Computed values

Q: What does DFT-HSE06 give for tetragonal La2Ir4CuP3 in P-4m2, tetragonal?
A: The density of states N(E) averaged over approximately E_F ± 0.4 eV is 0.249 states/eV per atom.

Task: estimate the DFT-r2SCAN result for the (010) surface of NiSiSe in Pca21 (11.4 Å film).
Answer: ionization energy 5.39 eV

Q: What does DFT-HSE06 give for Cu3Ag3Sn2Sb2 in Pm?
A: The cell volume per atom is 19.8 Å^3/atom.

Q: What does SevenNet-l3i5 (machine-learned potential) give for the (100) surface of CoNiSi4 in Pmmn (3.8 Å film)?
A: The surface energy per unit area is 1.49 J/m².

Task: estimate the DFT-PBEsol result for a neutral Ir vacancy in SrIrIn6 in Pmma (32-atom cell).
Answer: density of states N(E) averaged over approximately E_F ± 0.4 eV 0.384 states/eV per atom

Task: estimate the PET-OMat-S (machine-learned potential) result for a (001)-oriented monoclinic Ta2Pt4Ni3 surface in C2/m, monoclinic (7.5 Å slab).
Answer: surface energy per unit area 2.19 J/m²

Q: What does r²SCAN+SOC give for a (110)-oriented tetragonal Ti3Rh2Pd surface in P4/mmm, tetragonal (4.1 Å slab)?
A: The work function φ is 4.13 eV.

Q: What does r²SCAN+D3(BJ) give for the (010) surface of BaO3 in Aea2 (3.6 Å film)?
A: The electron affinity (EA) is 1.31 eV.